First-principles data

We ran HSE06 on CoPtNi4Si6 (Pmm2) and found that its computed E_g is 0.00 eV.
When HfTa2WO10 (P4) (at 10 GPa) is calculated with LDA, the electron effective mass m* is 1.86 m0.
When IrGa2O6 (Pnnm) is calculated with MS0 (remark: doubtful: it includes the strain energy of another functional's geometry), the ΔE_f is -1.28 eV atom⁻¹.
When cubic Cl6Cs2IrNa (Fm-3m) is calculated with HSE06, the computed E_g is 3.12 eV.
When triclinic ordered CuBS1.5Se0.5 (P1) (ordering with C2 symmetry, 50% of pairs unlike) is calculated with PET-OMAD-S (machine-learned potential), the cell volume per atom is 14.4 Å3/atom.
We ran rVV10 on triclinic C3H7PO2 (P-1) (at p = 2 GPa) and found that its cell volume per atom is 8.9 Å3/atom.
When cubic Ca3O6Rh (Fm-3m) is calculated with SCAN, the ΔE_f is -2.08 eV atom⁻¹.
When tetragonal AlKO4Si (I-4) (-1.5% (001) biaxial strain, out-of-plane dimension fixed) is calculated with PBEsol, the harmonic mean of the directional hole effective masses is 2.635 m0, the median optical transition energy is 12.47 eV, the total energy per atom referenced to zero strain is 3.359 meV/atom and the average in-plane stress (tensile positive) is -2.104 GPa.
We ran HSE06+BSE on rhombohedral CdH12O9Te (R3) (at p = 4.5 GPa) and found that its lowest direct exciton binding energy is 1.583 eV, its lowest bright exciton energy is 4.399 eV and its BSE refractive index at 589 nm is 1.777.
We ran HSE06 on trigonal ordered MgS0.125Se0.875 (P3m1) and found that its cell volume per atom is 25.8 Å3/atom.
When In2CN2O2 (P-3m1) is calculated with PBEsol+SOC, the electron effective mass m* is 0.41 m0.
When Al2SSeTe (P1) (P1 order with 52% unlike pairs) is calculated with PET-OMat-S (machine-learned potential), the ΔE_f is -0.75 eV atom⁻¹.